First-principles data

DFT (PBEsol) predicts that Ag3Br5 [C2/m] has a density of states within about 0.4 eV of the Fermi level of 0.448 states/eV per atom.